## Ti₃WN₂ (Imm2, no. 44)
r2SCAN meta-GGA results
theoretical VBM–CBM gap: 0.00 eV

## RbIn₄I₅ (I4/m, no. 87), (001) plane strained biaxially by +2.25%
DFT (PBEsol) results
theoretical VBM–CBM gap: 1.58 eV

## HfSn₂S₄Se₂ (P3̄m1, no. 164)
rVV10 results
theoretical VBM–CBM gap: 0.61 eV

## W₂NbSb (P4₂/mmc, no. 131), lattice fixed to that of Ta₂NbSb
DFT (PBEsol) results
theoretical VBM–CBM gap: 0.00 eV

## Pb₂HgSn₃S₆ (C2/m, no. 12)
rVV10 results
theoretical VBM–CBM gap: 0.19 eV

## In₂AlGaSe₄ (P1, no. 1), (001) plane strained biaxially by +1.6%
TASK results
theoretical VBM–CBM gap: 1.34 eV

## TaTiMo₃ (I4mm, no. 107)
DFT (PBEsol) results
theoretical VBM–CBM gap: 0.00 eV

## FeRu₃Ga₁₂ (Amm2, no. 38), (001) plane strained biaxially by +3.6%, remaining dimensions unchanged
GW (G₀W₀@r2SCAN) results
theoretical VBM–CBM gap: 0.52 eV

## InAsO₄ (I4₁/a, no. 88), lattice fixed to that of BiAsO₄
HSE06@PBE results
theoretical VBM–CBM gap: 1.90 eV

## HfPbSi2CGe3 (Cm)
HSE06 hybrid DFT results
theoretical VBM–CBM gap: 0.00 eV

## Cd₃HgSTe₃ (P3m1, no. 156)
LC-ωPBE results
theoretical VBM–CBM gap: 5.06 eV

## WGeSi (I4mm, no. 107)
HISS results
theoretical VBM–CBM gap: 0.00 eV

## ordered Cs₀.₅Li₀.₅I (P4/nmm, no. 129), uniaxial strain ∥ [001]: +3%
evGW0@r2SCAN results
theoretical VBM–CBM gap: 5.76 eV

## TaTiNbAu (P4mm, no. 99)
M06-SX results
theoretical VBM–CBM gap: 0.00 eV

## Sc₂HfInC (P4/mmm, no. 123), uniaxial strain ∥ [110]: +0.5%
r2SCAN+rVV10 results
theoretical VBM–CBM gap: 0.00 eV

## YZn2Si2 (C2/m)
DFT (PBEsol) results
theoretical VBM–CBM gap: 0.00 eV